Simulation summary

When the SnS2/Al2Se3 heterobilayer with polar α-In2Se3-type Al2Se3 (1×1-on-1×1 heterostructure, misfit strain in the polar layer, its tetrahedral side in contact, its dipole directed toward SnS2) is calculated with optB86b-vdW (remark: not checked against measurements; rough, as the gap is nearly or fully closed), the E_VBM(SnS2) − E_VBM(polar layer) is -1.510 eV, the valence band edge Ev of SnS2 referenced to the vacuum level beneath the polar layer is -7.863 eV, the E_CBM(SnS2) − E_CBM(polar layer) is -1.582 eV and the lowest conduction-band energy of SnS2 referred to the vacuum on the polar-layer side of the heterostructure is -6.361 eV.

We ran optB86b-vdW on H-WTe2 (one layer) on a polar CuInP2S6 monolayer substrate (√3×√3 on 1×1 cells, rotated by 30°, the polar layer strained to fit, the polar layer's dipole away from H-WTe2, which lies on its side without the Cu) (remark: not checked against measurements) and found that its valence band offset (H-WTe2's edge minus the polar layer's) is 1.405 eV, its valence band edge of H-WTe2 relative to the vacuum below the polar layer is -4.572 eV, its conduction band offset (H-WTe2's edge minus the polar layer's) is 0.880 eV and its conduction band edge of H-WTe2 relative to the vacuum below the polar layer is -3.419 eV.

We ran r²SCAN+rVV10 on the HfSe2/Al2Se3 heterobilayer with polar α-In2Se3-type Al2Se3 ((1×1)/(1×1) heterostructure, polar layer lattice-matched by strain and polarized away from the HfSe2 on its six-coordinate side) (remark: not checked against measurements) and found that its E_VBM(HfSe2) − E_VBM(polar layer) is 0.995 eV, its valence band edge Ev of HfSe2 referenced to the vacuum level beneath the polar layer is -3.930 eV, its E_CBM(HfSe2) − E_CBM(polar layer) is -0.171 eV and its lowest conduction-band energy of HfSe2 referred to the vacuum on the polar-layer side of the heterostructure is -3.029 eV.

We ran optB86b-vdW on the PtSe2/Al2Se3 heterobilayer with polar α-In2Se3-type Al2Se3 ((1×1)/(1×1) heterostructure, polar layer lattice-matched by strain and polarized away from the PtSe2 on its six-coordinate side) (remark: not checked against measurements) and found that its E_VBM(PtSe2) − E_VBM(polar layer) is 0.895 eV, its valence band edge Ev of PtSe2 referenced to the vacuum level beneath the polar layer is -3.834 eV, its E_CBM(PtSe2) − E_CBM(polar layer) is 0.603 eV and its lowest conduction-band energy of PtSe2 referred to the vacuum on the polar-layer side of the heterostructure is -2.508 eV.

When monolayer PtSe2 on a polar monolayer of CuBiP2S6 (√3×√3 on 1×1 cells, rotated by 30°, the polar layer strained to fit, the polar layer's dipole away from PtSe2, which lies on its side without the Cu) is calculated with HSE06 on r²SCAN+rVV10 geometries (remark: not checked against measurements), the E_VBM(PtSe2) − E_VBM(polar layer) is 0.833 eV, the valence band edge Ev of PtSe2 referenced to the vacuum level beneath the polar layer is -5.769 eV, the E_CBM(PtSe2) − E_CBM(polar layer) is -0.099 eV and the lowest conduction-band energy of PtSe2 referred to the vacuum on the polar-layer side of the heterostructure is -3.857 eV.